[r2SCAN] RbLaO2 (space group R3m): density = 5.356 g/cm³, mean distance to the nearest neighbour = 2.580 Å, lattice constant a = 3.712 Å, lattice constant c = 19.98 Å, mean distance from the Rb site to its 6 nearest neighbours = 3.017 Å
[HSE06] Ag2SnTeO6 (space group R3): density = 6.594 g/cm³, mean distance to the nearest neighbour = 2.038 Å, lattice constant a = 5.368 Å, lattice constant c = 16.89 Å, mean distance from the Sn site to its 6 nearest neighbours = 2.069 Å
[r2SCAN] ZnSc2SnN4 (space group I-4): density = 4.904 g/cm³, mean distance to the nearest neighbour = 2.081 Å, lattice constant a = 4.810 Å, lattice constant c = 9.661 Å, mean distance from the Sc site to its 4 nearest neighbours = 2.094 Å
[HSE06] Zn3Si2GeP6 (space group C2): density = 3.649 g/cm³, mean distance to the nearest neighbour = 2.300 Å, lattice constant a = 12.22 Å, lattice constant b = 5.305 Å, lattice constant c = 7.646 Å, β of the conventional cell = 110.3 °
[PBEsol] CuHg2InTe4 (space group Cm): density = 7.096 g/cm³, mean distance to the nearest neighbour = 2.681 Å, lattice constant a = 16.63 Å, lattice constant b = 4.476 Å, lattice constant c = 7.740 Å, β of the conventional cell = 117.7 °
[r2SCAN] Hf2SiGe (space group Pmn21): density = 10.85 g/cm³, mean distance to the nearest neighbour = 2.623 Å, lattice constant a = 3.834 Å, lattice constant b = 6.925 Å, lattice constant c = 5.277 Å, mean distance from Ge to its 9 nearest neighbours = 2.726 Å
[HSE06] FeBiTe (space group P2_1/c): density = 10.19 g/cm³, mean distance to the nearest neighbour = 2.550 Å, lattice constant a = 6.608 Å, lattice constant b = 6.495 Å, lattice constant c = 6.601 Å, β of the conventional cell = 115.5 °
[r2SCAN] ZnAgAl2 (space group P4/mmm): density = 5.892 g/cm³, mean distance to the nearest neighbour = 2.809 Å, lattice constant a = 2.818 Å, lattice constant c = 8.066 Å, mean distance from the Zn site to its 8 nearest neighbours = 2.806 Å
[r2SCAN] Ag2Pd2AuSn (space group P1): density = 12.07 g/cm³, mean distance to the nearest neighbour = 2.808 Å, lattice constant a = 4.957 Å, lattice constant b = 4.969 Å, lattice constant c = 5.430 Å, mean distance from Ag to its 12 nearest neighbours = 2.894 Å
[PBEsol] MgCdGe2Bi2As2 (space group C2): density = 6.131 g/cm³, mean distance to the nearest neighbour = 2.579 Å, lattice constant a = 8.670 Å, lattice constant b = 11.98 Å, lattice constant c = 5.997 Å, β of the conventional cell = 132.4 °
[r2SCAN] Be4S3O (space group P-43m): density = 2.513 g/cm³, mean distance to the nearest neighbour = 1.883 Å, lattice constant a = 4.610 Å, mean distance from S to its 4 nearest neighbours = 2.086 Å, mean distance from O to its 4 nearest neighbours = 1.762 Å
[r2SCAN] CdZn3Pb2O8 (space group R-3m): density = 7.907 g/cm³, mean distance to the nearest neighbour = 2.104 Å, lattice constant a = 6.315 Å, lattice constant c = 15.52 Å, mean distance from the Pb site to its 4 nearest neighbours = 2.094 Å
[rVV10] MnFeSe2 (space group P-4m2) (remark: doubtful: the run may have ended in a false, metastable or unconverged electronic or spin state): density = 5.913 g/cm³, mean distance to the nearest neighbour = 2.413 Å, lattice constant a = 3.583 Å, lattice constant c = 5.879 Å, mean distance from the Se site to its 4 nearest neighbours = 2.413 Å
[PBEsol] La3Fe2Au2 (space group C2/m): density = 9.567 g/cm³, mean distance to the nearest neighbour = 2.649 Å, lattice constant a = 11.20 Å, lattice constant b = 3.860 Å, lattice constant c = 8.130 Å, β of the conventional cell = 114.3 °
[r2SCAN] SrAgAsO4 (space group Cmcm): density = 5.222 g/cm³, mean distance to the nearest neighbour = 1.893 Å, lattice constant a = 6.100 Å, lattice constant b = 9.676 Å, lattice constant c = 7.206 Å, mean distance from the Sr site to its 6 nearest neighbours = 2.493 Å
[r2SCAN] GaAl4BAs6 (space group Cm): density = 4.153 g/cm³, mean distance to the nearest neighbour = 2.331 Å, lattice constant a = 20.37 Å, lattice constant b = 3.893 Å, lattice constant c = 6.436 Å, β of the conventional cell = 90.08 °